Calculated properties

Q: What does DFT (LDA) give for orthorhombic Ta3Co3Rh2 (space group Amm2, #38) (remark: doubtful: it includes the strain energy of another functional's geometry)?
A: The ΔE_mix vs. Cmmm Ta3Rh5 and Cmmm Ta3Co5 is 28.68 meV per atom.